Calculated properties

We ran r2SCAN+rVV10 on a surface O atom (bonded to 2 H and Al; donating 2 H bonds to O; 0.3 Å below the adsorbate-free surface's top heavy atom) beside intact adsorbed acetylacetone (enol) on α-Al2O3 with a hydroxylated (0001) facet carrying terminal OH at 5.1 nm⁻² and bridged OH at 5.1 nm⁻² (surface coverage 0.73 nm⁻²) (remark: a bond of the surface opens) and found that its shortest O–H bond length is 0.97 Å, its longest O-H bond distance is 1.01 Å, its oxygen–aluminum bond length is 1.93 Å and its H-to-acceptor separation in the shortest hydrogen bond donated to oxygen is 1.60 Å.